Simulation summary

With ωB97M-V/SMD//B3LYP-D4, we obtain for HCl(aq) + Zn(OH)(OSn(OH)3)(H2O)2(aq) → Sn(OH)4(aq) + ZnCl(OH)(H2O)2(aq) (undissociated solutes at 1 mol L⁻¹ in pure water, no explicit solvent molecules) (remark: checked against only a few measurements) a Gibbs free energy of reaction at 25 °C of -107.8 kJ mol⁻¹ and an electronic reaction energy ΔE of -81.9 kJ mol⁻¹.